Computed values

- Pt3S2Se4 (P-3m1, #164), neutral Pt-on-Se antisite defect (Pt_Se) (site 2 of 2), 36-atom cell, μi = μi(pure element): SevenNet-0 (machine-learned potential) (remark: doubtful: it includes the strain energy of another functional's geometry) formation energy 0.7 eV
- GeSi2N4 (Imma, #74), neutral N vacancy (V_N) (next to 2 Ge and 2 Si), 28-atom cell, μi = μi(pure element): LDA (remark: doubtful: it includes the strain energy of another functional's geometry) formation energy 4.6 eV
- GaHf2Sb3 (P-4m2, #115), neutral Sb vacancy (V_Sb) (8-fold site), 24-atom cell, μi = μi(pure element): PBEsol formation energy 2.4 eV
- ordered Sc0.25In0.25Al0.5N (P3m1, #156), neutral In-on-Sc antisite defect (In_Sc), 32-atom cell, μi = μi(pure element): PBEsol formation energy 3.6 eV
- ordered Sn0.25Si0.75 (P-4m2, #115), neutral Si-on-Sn antisite defect (Si_Sn), 32-atom supercell, Si-rich conditions: PBEsol (remark: doubtful: it includes the strain energy of another functional's geometry) formation energy 0.3 eV
- AlGa5P3As3 (P1, #1), neutral P vacancy (V_P) (site 2 of 3), 36-atom cell, μi = μi(pure element): MACE-MPA-0 (machine-learned potential) formation energy 2.8 eV
- GeSi2 (Imm2, #44), neutral Ge vacancy (V_Ge), 30-atom supercell, Si-rich conditions: PET-OMat-S (machine-learned potential) formation energy 3.6 eV
- ordered PbS0.5Se0.5 (R-3m, #166), neutral Pb-on-Se antisite defect (Pb_Se), 28-atom cell, μi = μi(pure element): PBEsol (remark: doubtful) formation energy 2.6 eV
- TiIrO4 (Pmmm), neutral Ti vacancy (site 1 of 2), 24-atom cell, from the pure elements: SevenNet-0 (machine-learned potential) formation energy 10.3 eV
- cassiterite (stannic oxide), neutral O vacancy (V_O), biaxially strained by +3% in the (001) plane, supercell of 24 atoms, oxygen-rich: MACE-MPA-0 (machine-learned potential) formation energy 4.3 eV
- thenardite (Na2SO4) (Fddd), neutral Na interstitial, 42-atom cell, from the pure elements: r2SCAN formation energy 3.3 eV
- Al2Ga5Sb7 (Imm2, #44), neutral Al vacancy (V_Al), 28-atom cell, μi = μi(pure element): r2SCAN (remark: doubtful) formation energy 2.6 eV